crystal  symmetry  system  experiment  method  remark  result
AgO4I  I-42m  -1% equibiaxial strain in (001)  -  PBE+D3(BJ)  without LO-TO splitting  highest-frequency Γ mode without LO–TO splitting 765 cm⁻¹
Si2GeSn  P3m1  +2.25% strain applied along the [11-20] axis  -  GFN1-xTB (tight binding)  -  ΔE vs. the undeformed cell 2.935 meV per atom; stress along the uniaxial loading direction (positive for tension) 1.643 GPa
HfSSe  P3m1  -  -  PBE+D3(BJ)  -  calculated smallest direct gap 1.571 eV
In3GaTe2Se2  P3m1  -3.6% biaxial strain in the (0001) plane, other dimensions held  -  PBE+D3(BJ)  -  average nearest-neighbor distance 2.660 Å; shortest In–neighbor distance in the first coordination shell 2.601 Å; largest In–ligand distance in the first coordination shell 2.786 Å
VTiBa2S6  P-3m1  -  -  DFT (PBE)  -  volume 22.8 Å3/atom
PtFe2  I4/mmm  -  -  DFT (PBEsol)  -  volume 12.7 Å3/atom
perovskite CrYO3  -  -2% equibiaxial strain in (100)  -  MACE-MPA-0+D3(BJ) (machine-learned potential)  not the ground state  ΔE vs. the undeformed cell 8.596 meV per atom; mean in-plane stress (negative in compression) -6.265 GPa
CdCaCl4  P2/m  -  -  PBE+D3(BJ)  -  volumetric mass density 3.099 g/cm^3; average nearest-neighbor distance 2.676 Å; unit-cell parameter a 5.826 Å; lattice parameter b 3.963 Å; cell length c 6.830 Å; ∠(a, c) of the conventional cell 90.29 deg
NaCl-type CsI  -  -  a = 7.66 Å (β, rock-salt); CsI (CsCl type, Pm-3m): density 4.51 g/cm³  DFT (PBEsol)  -  volumetric mass density 3.879 g/cm^3; average nearest-neighbor distance 3.817 Å; unit-cell parameter a 7.634 Å; average of the 6 shortest interatomic distances from the I site 3.817 Å
Pb2ZrTiO6  P4/mmm  at 5 GPa  -  DFT (PBEsol)  -  volumetric change -2.635 %
MoCr3O12  P4  -  -  DFT (PBE)  -  formation enthalpy -1.59 eV per atom
BaSrZr2O6  Amm2  -  -  rigid-ion Morse (force field)  doubtful  lowest zone-center optical phonon frequency (negative if imaginary) 75.86 cm⁻¹